AsF3 (Pna21): theory against experiment

Static dielectric constant: calculated: DFT (r2SCAN) 3.6 | experiment: 5.7 (solid, below -6 C)